With TASK on r²SCAN+rVV10 geometries, we obtain for a short-circuited TiN(111)/Hf₀.₅Zr₀.₅O₂(001)/TiN(111) capacitor with a polar Pca2_1 film and Ti-terminated electrodes (8 cation planes thick, ordered alloy, rock-salt TiN strained to fit the film, abrupt single-domain model, polarization counted from cubic fluorite, with 1/2 O removed and 1/2 F added for each outermost cation at its top interface) (remark: not checked against measurements; such voltages were far off in lab checks, mostly with the wrong sign) a built-in potential difference at zero D field (electron SBH, top minus bottom) of 0.22 V. Calculations on a zero-bias MIM junction of FE ZrO₂(111) (Pca2_1) with Ru(0001) on both sides (6 cation planes thick, hcp Ru strained to fit the film, abrupt single-domain model, polarization counted from cubic fluorite, with 1/2 N added for each outermost cation at its top interface) with RPBE on r²SCAN+rVV10 geometries (remark: not checked against measurements; such voltages were far off in lab checks, mostly with the wrong sign) yield a built-in potential difference at zero D field (electron SBH, top minus bottom) of 0.15 V.